[r2SCAN, from the optical spectrum] Ba8Ca3Nb5O24 (I4/mmm): ω_p,intra = 0.67 eV
[r2SCAN, from the optical spectrum] Pd3Zn4 (Immm): ω_p,intra = 6.84 eV
[r2SCAN, from the optical spectrum] Hf2Si (dihafnium silicide) (I4/mcm, no. 140): ω_p,intra = 3.61 eV
[r2SCAN, from the optical spectrum] Ruddlesden-Popper Sr3Mo2O7 (I4/mmm, no. 139): ω_p,intra = 2.57 eV
[r2SCAN, from the optical spectrum] Zr3GaO (Cmcm): ω_p,intra = 3.39 eV
[r2SCAN, from the optical spectrum] Ni4Ge3Si (P21/m): ω_p,intra = 5.12 eV
[r2SCAN, from the optical spectrum] Sb4PTe7 (P-3m1, no. 164): ω_p,intra = 2.34 eV
[r2SCAN, from the optical spectrum] Hf6C (P-31m, no. 162): ω_p,intra = 2.43 eV
[r2SCAN, from the optical spectrum] Ba4Sn2Bi5 (P2/m, no. 10): ω_p,intra = 3.47 eV
[PBEsol, from the optical spectrum] Ba2TmCu3O7 (TmBCO) (Pmmm, no. 47), wavelength: 555, thickness: 200: ω_p,intra = 3.23 eV
[r2SCAN, from the optical spectrum] Zr3CoSi3 (C2/m, no. 12): ω_p,intra = 1.66 eV
[PBEsol, from the optical spectrum] Ag3O (P-31m), wavelength: 633, thickness: 10: ω_p,intra = 2.45 eV
[r2SCAN, from the optical spectrum] ErNi3Al9 (R32): ω_p,intra = 3.44 eV
[r2SCAN, from the optical spectrum] Ti2S (Pnnm): ω_p,intra = 2.23 eV
[r2SCAN, from the optical spectrum] D019 Fe3Sn (P63/mmc): ω_p,intra = 5.23 eV
[r2SCAN+rVV10, from the optical spectrum] Sc3P2 (Pnma): ω_p,intra = 1.92 eV
[r2SCAN+rVV10, from the optical spectrum] Ba2SnBi2 (Immm): ω_p,intra = 3.17 eV
[r2SCAN, from the optical spectrum] LaB2C2 (P4/mbm, no. 127): ω_p,intra = 4.70 eV
[r2SCAN, from the optical spectrum] Ta2Mn (I4/mmm, no. 139): ω_p,intra = 5.21 eV
[r2SCAN, from the optical spectrum] 1T-MoS2 (P-3m1): ω_p,intra = 3.53 eV
[r2SCAN, from the optical spectrum] Nb6Ni16Si7 (Fm-3m): ω_p,intra = 1.78 eV
[r2SCAN+rVV10, from the optical spectrum] Hf2CSe MAX phase, wavelength: 633, thickness: 10: ω_p,intra = 3.26 eV
[r2SCAN, from the optical spectrum] LiY4Al3 (I4/mmm, no. 139): ω_p,intra = 2.09 eV
[r2SCAN+rVV10, from the optical spectrum] Pd7Se4 (P2_12_12, no. 18): ω_p,intra = 2.30 eV